Simulation summary

isolated neutral Be–Mg atom pair, energies in the center-of-mass system, classical scattering by the repulsive branch of the lowest state identified
functional: scalar-relativistic PBE0
remark: not checked against measurements
MTCS at 100 eV: 1.47 Å²
MTCS at 300 eV: 0.700 Å²
MTCS at 1000 eV: 0.245 Å²
MTCS at 3000 eV: 0.0763 Å²

isolated neutral Y–Mo atom pair, energies in the center-of-mass system, classical scattering by the repulsive branch of the lowest state identified
functional: scalar-relativistic r2SCAN
remark: not checked against measurements
MTCS at 100 eV: 4.64 Å²
MTCS at 300 eV: 3.04 Å²
MTCS at 1000 eV: 1.69 Å²
MTCS at 3000 eV: 0.879 Å²

isolated neutral Fe–In atom pair, energies in the center-of-mass system, classical scattering by the repulsive branch of the lowest state identified
functional: scalar-relativistic ωB97M-V
remark: not checked against measurements
MTCS at 100 eV: 4.42 Å²
MTCS at 300 eV: 2.70 Å²
MTCS at 1000 eV: 1.44 Å²
MTCS at 3000 eV: 0.771 Å²

isolated neutral H–Ba atom pair, energies in the center-of-mass system, classical scattering by the repulsive branch of the lowest state identified
functional: scalar-relativistic MP2
remark: not checked against measurements; less sure, as one determinant describes the pair poorly
MTCS at 1000 eV: 0.225 Å²
MTCS at 3000 eV: 0.0729 Å²

isolated neutral Zn–Ir atom pair, energies in the center-of-mass system, classical scattering by the repulsive branch of the lowest state identified
functional: scalar-relativistic CCSD(T)
remark: not checked against measurements; less sure, as one determinant describes the pair poorly
MTCS at 100 eV: 4.46 Å²

an isolated pair of neutral K and Cd atoms, lowest electronic state found, classical scattering by the repulsive part of the potential, by centre-of-mass energy
functional: scalar-relativistic ωB97M-V
remark: not checked against measurements
MTCS at 100 eV: 4.34 Å²
MTCS at 300 eV: 2.56 Å²
MTCS at 1000 eV: 1.37 Å²
MTCS at 3000 eV: 0.676 Å²

isolated neutral Ga–Sn atom pair, energies in the center-of-mass system, classical scattering by the repulsive branch of the lowest state identified
functional: scalar-relativistic Hartree-Fock
remark: not checked against measurements
MTCS at 100 eV: 4.53 Å²
MTCS at 300 eV: 2.91 Å²
MTCS at 1000 eV: 1.60 Å²
MTCS at 3000 eV: 0.840 Å²

an isolated pair of neutral F and Ne atoms, lowest electronic state found, classical scattering by the repulsive part of the potential, by centre-of-mass energy
functional: scalar-relativistic ωB97M-V
remark: not checked against measurements
MTCS at 100 eV: 1.62 Å²
MTCS at 300 eV: 0.862 Å²
MTCS at 1000 eV: 0.383 Å²
MTCS at 3000 eV: 0.143 Å²

an isolated pair of neutral Tc and Rh atoms, lowest electronic state found, classical scattering by the repulsive part of the potential, by centre-of-mass energy
functional: scalar-relativistic CCSD(T)
remark: not checked against measurements
MTCS at 100 eV: 4.46 Å²

isolated neutral Na–Xe atom pair, energies in the center-of-mass system, classical scattering by the repulsive branch of the lowest state identified
functional: scalar-relativistic ωB97M-V
remark: not checked against measurements; the basis may hold a barely bound electron too tightly
MTCS at 3000 eV: 0.526 Å²

isolated neutral Rb–Sn atom pair, energies in the center-of-mass system, classical scattering by the repulsive branch of the lowest state identified
functional: scalar-relativistic MP2
remark: not checked against measurements
MTCS at 100 eV: 5.36 Å²
MTCS at 300 eV: 3.27 Å²
MTCS at 1000 eV: 1.82 Å²
MTCS at 3000 eV: 0.951 Å²

isolated neutral B–Ni atom pair, energies in the center-of-mass system, classical scattering by the repulsive branch of the lowest state identified
functional: scalar-relativistic MP2
remark: not checked against measurements; far from CCSD(T), as second order isn't enough
MTCS at 100 eV: 1.71 Å²
MTCS at 300 eV: 0.995 Å²
MTCS at 1000 eV: 0.445 Å²
MTCS at 3000 eV: 0.180 Å²

an isolated pair of neutral Y and Ta atoms, lowest electronic state found, classical scattering by the repulsive part of the potential, by centre-of-mass energy
functional: scalar-relativistic PBE0
remark: not checked against measurements
MTCS at 100 eV: 4.94 Å²
MTCS at 300 eV: 3.23 Å²
MTCS at 1000 eV: 1.85 Å²
MTCS at 3000 eV: 1.03 Å²

an isolated pair of neutral Ge and Os atoms, lowest electronic state found, classical scattering by the repulsive part of the potential, by centre-of-mass energy
functional: scalar-relativistic r2SCAN
remark: not checked against measurements
MTCS at 100 eV: 4.58 Å²
MTCS at 300 eV: 2.97 Å²
MTCS at 1000 eV: 1.69 Å²
MTCS at 3000 eV: 0.952 Å²

an isolated pair of neutral Cr and Hf atoms, lowest electronic state found, classical scattering by the repulsive part of the potential, by centre-of-mass energy
functional: scalar-relativistic MP2
remark: not checked against measurements; less sure, as one determinant describes the pair poorly; far from CCSD(T), as second order isn't enough
MTCS at 100 eV: 3.72 Å²
MTCS at 300 eV: 2.50 Å²
MTCS at 1000 eV: 1.47 Å²
MTCS at 3000 eV: 0.806 Å²

isolated neutral Ar–Rb atom pair, energies in the center-of-mass system, classical scattering by the repulsive branch of the lowest state identified
functional: scalar-relativistic ωB97M-V
remark: not checked against measurements
MTCS at 100 eV: 4.56 Å²
MTCS at 300 eV: 2.55 Å²
MTCS at 1000 eV: 1.20 Å²
MTCS at 3000 eV: 0.571 Å²

isolated neutral Nb–I atom pair, energies in the center-of-mass system, classical scattering by the repulsive branch of the lowest state identified
functional: scalar-relativistic Hartree-Fock
remark: not checked against measurements
MTCS at 100 eV: 5.87 Å²
MTCS at 300 eV: 3.61 Å²
MTCS at 1000 eV: 1.93 Å²
MTCS at 3000 eV: 1.04 Å²

an isolated pair of neutral O and La atoms, lowest electronic state found, classical scattering by the repulsive part of the potential, by centre-of-mass energy
functional: scalar-relativistic PBE0
remark: not checked against measurements
MTCS at 100 eV: 2.98 Å²
MTCS at 300 eV: 1.90 Å²
MTCS at 1000 eV: 0.931 Å²

isolated neutral Y–Hf atom pair, energies in the center-of-mass system, classical scattering by the repulsive branch of the lowest state identified
functional: scalar-relativistic ωB97M-V
remark: not checked against measurements
MTCS at 100 eV: 5.02 Å²
MTCS at 300 eV: 3.23 Å²
MTCS at 1000 eV: 1.83 Å²
MTCS at 3000 eV: 1.02 Å²

an isolated pair of neutral S and Cd atoms, lowest electronic state found, classical scattering by the repulsive part of the potential, by centre-of-mass energy
functional: scalar-relativistic ωB97M-V
remark: not checked against measurements
MTCS at 100 eV: 3.86 Å²
MTCS at 300 eV: 2.38 Å²
MTCS at 1000 eV: 1.27 Å²
MTCS at 3000 eV: 0.614 Å²

isolated neutral B–Cu atom pair, energies in the center-of-mass system, classical scattering by the repulsive branch of the lowest state identified
functional: scalar-relativistic CCSD(T)
remark: not checked against measurements
MTCS at 100 eV: 1.79 Å²
MTCS at 300 eV: 1.02 Å²
MTCS at 1000 eV: 0.456 Å²
MTCS at 3000 eV: 0.184 Å²

isolated neutral Se–Pt atom pair, energies in the center-of-mass system, classical scattering by the repulsive branch of the lowest state identified
functional: scalar-relativistic r2SCAN
remark: not checked against measurements
MTCS at 100 eV: 4.74 Å²
MTCS at 300 eV: 3.16 Å²
MTCS at 1000 eV: 1.80 Å²
MTCS at 3000 eV: 1.00 Å²

isolated neutral Ti–Se atom pair, energies in the center-of-mass system, classical scattering by the repulsive branch of the lowest state identified
functional: scalar-relativistic PBE0
remark: not checked against measurements
MTCS at 100 eV: 3.90 Å²
MTCS at 300 eV: 2.36 Å²
MTCS at 1000 eV: 1.17 Å²
MTCS at 3000 eV: 0.585 Å²

isolated neutral S–Ca atom pair, energies in the center-of-mass system, classical scattering by the repulsive branch of the lowest state identified
functional: scalar-relativistic Hartree-Fock
remark: not checked against measurements
MTCS at 100 eV: 3.50 Å²
MTCS at 300 eV: 1.99 Å²
MTCS at 1000 eV: 0.870 Å²
MTCS at 3000 eV: 0.377 Å²

isolated neutral Pd–Sn atom pair, energies in the center-of-mass system, classical scattering by the repulsive branch of the lowest state identified
functional: scalar-relativistic Hartree-Fock
remark: not checked against measurements
MTCS at 100 eV: 5.38 Å²
MTCS at 300 eV: 3.49 Å²
MTCS at 1000 eV: 1.95 Å²
MTCS at 3000 eV: 1.07 Å²

isolated neutral C–Au atom pair, energies in the center-of-mass system, classical scattering by the repulsive branch of the lowest state identified
functional: scalar-relativistic r2SCAN
remark: not checked against measurements
MTCS at 100 eV: 2.69 Å²
MTCS at 300 eV: 1.65 Å²
MTCS at 1000 eV: 0.840 Å²
MTCS at 3000 eV: 0.391 Å²

an isolated pair of neutral Mg and As atoms, lowest electronic state found, classical scattering by the repulsive part of the potential, by centre-of-mass energy
functional: scalar-relativistic PBE0
remark: not checked against measurements
MTCS at 100 eV: 3.08 Å²
MTCS at 300 eV: 1.78 Å²
MTCS at 1000 eV: 0.884 Å²
MTCS at 3000 eV: 0.403 Å²

an isolated pair of neutral Br and Hf atoms, lowest electronic state found, classical scattering by the repulsive part of the potential, by centre-of-mass energy
functional: scalar-relativistic MP2
remark: not checked against measurements; less sure, as one determinant describes the pair poorly
MTCS at 100 eV: 4.91 Å²
MTCS at 300 eV: 3.11 Å²
MTCS at 1000 eV: 1.73 Å²

isolated neutral Ar–Nb atom pair, energies in the center-of-mass system, classical scattering by the repulsive branch of the lowest state identified
functional: scalar-relativistic r2SCAN
remark: not checked against measurements
MTCS at 100 eV: 4.18 Å²
MTCS at 300 eV: 2.48 Å²
MTCS at 1000 eV: 1.25 Å²
MTCS at 3000 eV: 0.598 Å²

isolated neutral Cd–Pt atom pair, energies in the center-of-mass system, classical scattering by the repulsive branch of the lowest state identified
functional: scalar-relativistic LDA
remark: not checked against measurements
MTCS at 100 eV: 5.49 Å²
MTCS at 300 eV: 3.62 Å²
MTCS at 1000 eV: 2.10 Å²
MTCS at 3000 eV: 1.19 Å²

isolated neutral V–Hg atom pair, energies in the center-of-mass system, classical scattering by the repulsive branch of the lowest state identified
functional: scalar-relativistic CCSD(T)
remark: not checked against measurements
MTCS at 100 eV: 4.64 Å²

isolated neutral F–Mg atom pair, energies in the center-of-mass system, classical scattering by the repulsive branch of the lowest state identified
functional: scalar-relativistic Hartree-Fock
remark: not checked against measurements
MTCS at 100 eV: 2.14 Å²
MTCS at 300 eV: 1.02 Å²
MTCS at 1000 eV: 0.432 Å²
MTCS at 3000 eV: 0.170 Å²